With r²SCAN, we obtain for a substitutional W impurity at the Zr site in cubic ScZrGa<sub>4</sub> in No. 216 (1/4 substitution) a lattice constant a of 7.374 Å, a mean distance from the doped site to its 16 nearest neighbours of 3.068 Å and a change in volume per atom of -2.144 %.
With r²SCAN, we obtain for a substitutional Li impurity at the Ni site in orthorhombic NiCuGa<sub>4</sub> in No. 69 (1/4 substitution) (remark: doubtful: the k-mesh, or the interpolation on it, may be too coarse) a lattice constant a of 8.366 Å, a lattice constant b of 8.388 Å and a lattice constant c of 10.12 Å.